Simulation summary

When the Σ11 (441)/(-2-25)[1-10] asymmetric tilt grain boundary in rock-salt TiN is calculated with DFT (r2SCAN) (remark: not checked against measurements), the work of separation to the crystal's plain, relaxed faces is 3.32 J/m² and the work of cleaving the perfect crystal on the boundary's planes is 5.84 J/m².
When the Σ9 (5 5 11)/(1 1 13)[1-10] asymmetric tilt grain boundary in diamond-cubic Si is calculated with DFT (r2SCAN) (remark: not checked against measurements; a lower structure may exist), the work of separation to the crystal's plain, relaxed faces is 2.70 J/m².
We ran DFT (r2SCAN) on the Σ75 (7-51)[11-2] symmetric tilt grain boundary in fcc Al (remark: not checked against measurements) and found that its work of separation to the crystal's plain, relaxed faces is 1.73 J/m² and its work of cleaving the perfect crystal on the boundary's planes is 2.29 J/m².
We ran DFT (r2SCAN) on the Σ43 (335)[1-10] symmetric tilt grain boundary in diamond-cubic Ge (remark: not checked against measurements; may depend on the cell's size) and found that its work of separation to the crystal's plain, relaxed faces is 2.03 J/m².
We ran DFT (r2SCAN) on the (11-24) twin plane in WC-type WC (remark: not checked against measurements; a lower structure may exist) and found that its work of separation to the crystal's plain, relaxed faces is 6.16 J/m².
When the Σ11 (441)/(-2-25)[1-10] asymmetric tilt grain boundary in bcc Ta is calculated with DFT (r2SCAN) (remark: not checked against measurements; may depend on the cell's size), the work of separation to the crystal's plain, relaxed faces is 4.24 J/m².
We ran DFT (r2SCAN) on the (-301) twin boundary in monoclinic HfO2 (remark: not checked against measurements; a lower structure may exist) and found that its work of separation to the crystal's plain, relaxed faces is 3.13 J/m².
We ran DFT (r2SCAN) on the (302)[010] symmetric tilt grain boundary in rutile SnO2 (remark: not checked against measurements; a lower structure may exist) and found that its work of separation to the crystal's plain, relaxed faces is 2.41 J/m².
When the (22-41)-twin boundary in WC-prototype TaN is calculated with DFT (r2SCAN) (remark: not checked against measurements), the work of separation to the crystal's plain, relaxed faces is 3.73 J/m² and the work of cleaving the perfect crystal on the boundary's planes is 6.84 J/m².
When the Σ33 [1-10](225) symmetrical tilt grain boundary in face-centered cubic copper is calculated with DFT (r2SCAN) (remark: not checked against measurements; may depend on the cell's size), the work of separation to the crystal's plain, relaxed faces is 3.08 J/m².
When the Σ35 (513)[11-2] symmetric tilt grain boundary in rock-salt HfN is calculated with DFT (r2SCAN) (remark: not checked against measurements), the work of separation to the crystal's plain, relaxed faces is 2.89 J/m² and the work of cleaving the perfect crystal on the boundary's planes is 4.85 J/m².
When the FCC Au symmetric tilt GB (Σ = 51, GB plane (551), misorientation axis [1-10]) is calculated with DFT (r2SCAN) (remark: not checked against measurements; a lower structure may exist), the work of separation to the crystal's plain, relaxed faces is 1.77 J/m².
We ran DFT (r2SCAN) on the (-101) twin boundary in β-Ga2O3 (remark: not checked against measurements) and found that its work of separation to the crystal's plain, relaxed faces is 1.96 J/m² and its work of cleaving the perfect crystal on the boundary's planes is 3.10 J/m².
We ran DFT (r2SCAN) on the (31-42) twin boundary of hexagonal close-packed Os (remark: not checked against measurements) and found that its work of separation to the crystal's plain, relaxed faces is 5.64 J/m² and its work of cleaving the perfect crystal on the boundary's planes is 8.23 J/m².
When the Σ81 (778)[1-10] symmetric tilt grain boundary in bcc W is calculated with DFT (r2SCAN) (remark: not checked against measurements), the work of separation to the crystal's plain, relaxed faces is 5.07 J/m² and the work of cleaving the perfect crystal on the boundary's planes is 7.76 J/m².
We ran DFT (r2SCAN) on the (20-23)[1-210] symmetric tilt grain boundary in hcp Re (remark: not checked against measurements) and found that its work of separation to the crystal's plain, relaxed faces is 5.80 J/m² and its work of cleaving the perfect crystal on the boundary's planes is 7.29 J/m².
We ran DFT (r2SCAN) on the Σ33 [1-10](225) symmetrical tilt grain boundary in face-centered cubic silver (remark: not checked against measurements; a lower structure may exist; may depend on the cell's size) and found that its work of separation to the crystal's plain, relaxed faces is 1.74 J/m².
When the Σ9 (111)/(-1-15)[1-10] asymmetric tilt grain boundary in diamond-cubic C is calculated with DFT (r2SCAN) (remark: not checked against measurements; the boundary was relaxed in a higher electronic state), the work of separation to the crystal's plain, relaxed faces is 8.85 J/m².
We ran DFT (r2SCAN) on the (22-41)-twin boundary in WC-prototype MoP (remark: not checked against measurements) and found that its work of separation to the crystal's plain, relaxed faces is 3.16 J/m² and its work of cleaving the perfect crystal on the boundary's planes is 5.04 J/m².
When the Σ39 (752)[-111] symmetric tilt grain boundary in CsCl-type RuAl is calculated with DFT (r2SCAN) (remark: not checked against measurements), the work of separation to the crystal's plain, relaxed faces is 3.66 J/m² and the work of cleaving the perfect crystal on the boundary's planes is 5.33 J/m².
We ran DFT (r2SCAN) on the (334) symmetric tilt boundary about the [1-10] axis in β-phase Sn (remark: not checked against measurements; r2SCAN puts another bulk phase lower; a lower structure may exist; the boundary is a wide layer) and found that its work of separation to the crystal's plain, relaxed faces is 0.72 J/m².
We ran DFT (r2SCAN) on the Σ17 (410)[001] symmetric tilt grain boundary in rock-salt MgO (remark: not checked against measurements) and found that its work of separation to the crystal's plain, relaxed faces is 1.22 J/m² and its work of cleaving the perfect crystal on the boundary's planes is 2.95 J/m².
We ran DFT (r2SCAN) on the (31-41) twin boundary of hexagonal close-packed Zr (remark: not checked against measurements; r2SCAN puts another bulk phase lower; a lower structure may exist; may depend on the cell's size; the boundary is a wide layer) and found that its work of separation to the crystal's plain, relaxed faces is 3.09 J/m².
When the rock-salt TiC Σ17 (223)[1-10] symmetric tilt grain boundary is calculated with DFT (r2SCAN) (remark: not checked against measurements; a lower structure may exist), the work of separation to the crystal's plain, relaxed faces is 7.88 J/m².